Computed values

MS-B86bl predicts that the Zr-Pt-Au compound ZrPt₄Au₄ [I4/mmm] (+2.25% [100]/[001] shear strain) has a density of states within about 0.2 eV of the Fermi energy of 0.289 states/eV per atom.
optB86b-vdW predicts that the Ba-Ag-Ga compound BaAg₂Ga₃ [P6/mmm] (remark: doubtful) has a density of states within about 0.2 eV of the Fermi energy of 0.415 states/eV per atom.
WC gives Ta3Ru3Pd2 [Pmmm] (-2.25% biaxial strain in the (100) plane, other dimensions held) a density of states within about 0.2 eV of the Fermi energy of 0.710 states/eV per atom.
optB88-vdW gives the Ba-Pt-Cu compound Ba₂PtCu [R3m] (-2.25% (0001) biaxial strain) a density of states within about 0.2 eV of the Fermi energy of 0.931 states/eV per atom, an average electron speed at the Fermi level of 3.015 10⁵ m/s, a ΔE vs. the undeformed cell of 8.376 meV atom⁻¹ and an average in-plane normal stress (+ tensile, − compressive) of -1.659 GPa.